PBEsol predicts that a neutral Si vacancy in TiSiO4 [Cmmm] (24-atom cell, from the pure elements) has a ΔE$_{f}$ of 13.3 eV.

PW91 predicts that a (101)-oriented surface of tetragonal CoNiSi$_{4}$ (cobalt nickel silicide) [P4/mmm] (thickness t = 12.4 Å) (remark: doubtful: it includes the strain energy of another functional's geometry) has a γ$_{surf}$ of 1.3 J m⁻².

PBEsol predicts that orthorhombic W-Mn compound WMn [Cmm2] has a DOS within ~0.2 eV of E$_{F}$ of 1.022 states/eV per atom, a spin polarization near the Fermi level of 44.61 % and a highest spin magnetic moment among all atomic sites of 1.491 μ_B.

PBE predicts that a neutral vacancy on the oxygen sublattice (site 2 of 3) in monoclinic zinc metavanadate [C2] (cell size N$_{atoms}$ = 36) has a total spin moment per cell of 2 μ_B.

MACE-MPA-0 (machine-learned potential) gives rhombohedral NaSbSeTe [R3m] a volume of 30 A^3/atom.

PBEsol+D3(BJ) predicts that a substitutional antimony dopant in trigonal tellurium [P3$_{1}$21] (1 in every 27 substituted) has a calculated highest occupied to lowest unoccupied eigenvalue gap of 0.000 eV.

HSE06@PBE gives a neutral tellurium interstitial in orthorhombic magnesium telluride [Cmc2$_{1}$] ((10$\bar{1}$0)-oriented, in-plane biaxial strain of +1.5%, supercell size 32 atoms) a calculated largest spacing between adjacent energy levels near the Fermi level of 2.527 eV and a calculated highest occupied to lowest unoccupied eigenvalue gap of 2.527 eV. Experimentally, undoped MgTe (phase not stated) has a band gap of 3.49 eV.

PBE gives a (11$\bar{2}$0)-oriented surface of rhombohedral ordered PbSe$_{0.5}$Te$_{0.5}$ [R$\bar{3}$m] (thickness t = 9.0 Å) an average nearest-neighbor distance of 2.940 Å, a slab thickness between the outermost nuclei of 7.160 Å and a separation of the closest pair of atoms of 2.886 Å.

PBEsol gives a neutral vacancy on the nitrogen sublattice in trigonal TaNbCN [P3m1] (36-atom host supercell, chemical potentials taken from the elemental phases) a ΔE$_{f}$ of 3.6 eV.

PBE+D3(BJ) gives monoclinic ordered GaAs$_{0.5}$P$_{0.5}$ [Cm] (remark: doubtful: it includes the strain energy of another functional's geometry) an enthalpy of formation of -0.3 eV/atom.

r2SCAN predicts that palladium replacing platinum in monoclinic Co-Pt-Ni-Al compound CoPtNiAl$_{3}$ [C2/m] (1 in every 4 substituted) has a DOS within ~0.4 eV of E$_{F}$ of 0.302 states/eV per atom, a spin polarization near the Fermi level of -16.77 % and a highest spin magnetic moment among all atomic sites of 1.338 μ_B.

LDA predicts that monoclinic Ta$_{2}$Nb$_{4}$C$_{3}$ (tantalum niobium carbide) [C2/m] has a DOS within ~0.2 eV of E$_{F}$ of 0.387 states/eV per atom, an isotropic shear modulus μ (Hill approximation) of 94.84 GPa and a polycrystalline Young's modulus (Hill) of 253.2 GPa.

PBEsol predicts that rhombohedral TiCrC$_{2}$ (titanium chromium carbide) [R$\bar{3}$m] has an enthalpy of formation of -0.4 eV/atom.

r2SCAN predicts that a neutral Si-on-Ge antisite (6-fold site) in Ni3IrGe2Si2 [I4mm] (32-atom cell) has a DOS within ~0.4 eV of E$_{F}$ of 0.223 states/eV per atom.

PBE+D3(BJ) predicts that the (010) surface of In3PAsSb [Imm2] (8.9 Å film) (remark: doubtful: it includes the strain energy of another functional's geometry) has a γ$_{surf}$ of 0.6 J m⁻².

PBEsol gives a film, in (100) orientation, of ordered MoSi$_{0.5}$Ge$_{0.5}$ (approximately 10 Å thick) a WF of 4.3 eV.

r2SCAN predicts that a (11$\bar{2}$0)-oriented surface of trigonal ordered Hg$_{0.5}$Zn$_{0.5}$Se$_{0.5}$Te$_{0.5}$ [P3m1] (thickness t = 6.4 Å) has an ionization potential (IP) of 5.6 eV.

LDA gives a two-dimensional (2D) nanosheet of monoclinic HfVSe$_{4}$ (hafnium vanadium selenide) [P2/m] (number of layers: 2) a WF of 5.6 eV.

r2SCAN gives a neutral S self-interstitial in trigonal Zn₃SSeTe [P3m1, trigonal] (36-atom cell, from the pure elements) a ΔE$_{f}$ of 1.4 eV.

PBE gives baddeleyite-type TiO2 [P21/c] an enthalpy of formation of -3.0 eV/atom. When TiO2 (phase not stated) is measured, the formation enthalpy is -938.7 kJ/mol, or -3.243 eV/atom (298 K).

PBEsol gives platinum replacing iron in tetragonal YFe$_{2}$Si$_{2}$ (yttrium iron silicide) [I4/mmm] (1 in every 10 substituted) a DOS within ~0.4 eV of E$_{F}$ of 0.730 states/eV per atom.

PBEsol gives a (11$\bar{2}$0)-oriented surface of rhombohedral ordered In$_{0.5}$Al$_{0.5}$P$_{0.5}$Sb$_{0.5}$ [R3m] (thickness t = 4.2 Å) an ionization potential (IP) of 5.3 eV.

LDA gives Sc2InAl3Mg3O12 [Cm] (remark: doubtful: it includes the strain energy of another functional's geometry) a mixing energy relative to InAlMgO$_{4}$ and ScAlMgO$_{4}$ in the R3m structure of 12.93 meV atom⁻¹.

PBE predicts that monoclinic barium bismuthate [C2/m] has an enthalpy of formation of -1.8 eV/atom.